Within r2SCAN+rVV10, Hg2ZnTe3(010) surface (Cc, No. 9) (HgTe-terminated, with HgTe beneath and, on the other side, HgZnTe-terminated, with Te beneath) is found to have an average surface formation energy of 0.30 J/m2 and a mean direction-averaged surface stress (tensile positive) of 0.3 N/m. The (111) surface of MnInCr4S8 (F-43m) (ending in half a plane of Cr over Mn and, on the other side, ending in half a plane of Cr over In) was studied in r2SCAN meta-GGA, where its average surface formation energy equals 0.77 J/m2 and its mean direction-averaged surface stress (tensile positive) equals 0.2 N/m. Within r2SCAN meta-GGA, Heusler Ru2CrGe(100) surface (CrGe-terminated, with 2 Ru beneath and, on the other side, terminated by 2 Ru, with CrGe beneath) is found to have an average surface formation energy of 2.82 J/m2 and a mean direction-averaged surface stress (tensile positive) of 2.2 N/m. Within r2SCAN meta-GGA, the (001) surface of NdNiGe3 (Cmmm) (ending in NiGe2 over NdGe and, on the other side, ending in NdGe over NiGe2) is found to have an average surface formation energy of 1.40 J/m2 and a mean direction-averaged surface stress (tensile positive) of 1.5 N/m.